Computed values

a-InGaO (In:Ga = 1:5), Ga atom (neighbours O at 1.79, 1.85, 1.86 and 1.96 Å; nearest metal Ga at 2.90 Å; 1.8 Å from the defect) at an O vacancy (charge +2; the missing O was bonded to 3 Ga; nearest metals Ga at 1.8 Å, Ga at 2.0 Å, Ga at 2.3 Å, Ga at 2.5 Å and Ga at 3.2 Å) | r2SCAN ΔSCF (remark: not checked against measurements; a learned potential made the glass; includes a lasting rearrangement of the glass; without the cell's charged background, about 0.2 eV higher per unit of positive charge) | XPS chemical shift ΔE_b of the Ga 2p level relative to its mean in the defect-free film 0.50 eV
fully strained Al₀.₂₅Ga₀.₇₅N on (0001) GaN, Ga atom (bonded to 4 N at 1.89 to 2.33 Å and 1 H at 1.94 Å; bonded to the added H; 4.3 Å into the Al0.25Ga0.75N from the interface at the N face (000-1) of GaN) at interstitial H (charge +1; 2.3 Å into the Al0.25Ga0.75N from the interface at the N face (000-1) of GaN) in a stack | r2SCAN ΔSCF on HSE06 geometries (remark: atoms' shifts narrowly missed their lab check; one small model of the interface; the alloy is an ordered stand-in) | XPS binding-energy shift of Ga 2p from the same atom's defect-free value 1.08 eV
a-GaZnO (Ga:Zn = 2:1), Ga atom (neighbours O at 1.87, 1.92, 1.93, 1.95 and 1.95 Å; nearest metal Ga at 2.89 Å), pristine, quenched model 5 | r2SCAN ΔSCF (remark: not checked against measurements; a learned potential made the glass) | XPS chemical shift ΔE_b of the Ga 2p level relative to its mean in the defect-free film -0.28 eV
amorphous Ga-Zn oxide (Ga:Zn = 5:1), Ga atom (with a share of the trapped electrons; neighbours O at 1.93, 1.95 and 1.97 Å; nearest metal Zn at 2.60 Å; 1.29 Å from the defect) at an O vacancy (charge 0; the missing O was bonded to 2 Ga and 1 Zn; nearest metals Ga at 1.3 Å, Zn at 1.8 Å, Ga at 2.4 Å, Ga at 2.9 Å and Zn at 3.5 Å) | r2SCAN ΔSCF (remark: not checked against measurements; a learned potential made the glass) | XPS chemical shift ΔE_b of the Ga 2p level relative to its mean in the defect-free film -0.73 eV